F on O's site next to Sr on Zr's site in monoclinic ZrO2 (space group P21/c) (charge 0, spin 1/2, on the O site with 3 Zr at a mean 2.09 Å, about C1 symmetry, nucleus: O with 1 O at 2.09 Å and 4 Zr at 2.21 to 2.44 Å, 2.09 Å from the atom with the most spin) was studied in r2SCAN on HSE06 geometries (remark: this charge is never the stable one; in a test radical the isotropic part was over 25% off the all-electron value), where its isotropic ¹⁷O hyperfine coupling a equals -96.1 MHz and its axial ¹⁷O hyperfine coupling b (A∥ = a + 2b) equals -66.1 MHz.

Within r2SCAN on HSE06 geometries, Ta on Hf's site next to Y on Hf's site in HfO2 (space group Pca21) (charge +1, spin 1/2, about C1 symmetry, nucleus: O with 2 Hf at 2.11 to 2.15 Å, 1 Y at 2.37 Å and 1 O at 2.38 Å, with the most spin) (remark: the electron may be partly the host's own; in a test radical the isotropic part was over 25% off the all-electron value) is found to have an isotropic ¹⁷O hyperfine coupling a of -77.3 MHz and an axial ¹⁷O hyperfine coupling b (A∥ = a + 2b) of -89.4 MHz.

Y substituting for Al next to Ca substituting for Al in alpha-aluminum(III) oxide (charge 0, spin 1/2, about C1 symmetry, nucleus: O with 4 Al at 1.85 to 1.99 Å, 2.54 Å from the atom with the most spin) was studied in r2SCAN on HSE06 geometries (remark: in a test radical the isotropic part was over 25% off the all-electron value), where its isotropic ¹⁷O hyperfine coupling a equals -9.89 MHz and its axial ¹⁷O hyperfine coupling b (A∥ = a + 2b) equals -11.2 MHz.